Simulation summary

* NbRh4Pt4 [I4/mmm], (211) surface: r²SCAN work function 4.69 eV
* Au2Rb6Se (01-15) [No. 166]: r2SCAN+rVV10 work function 1.78 eV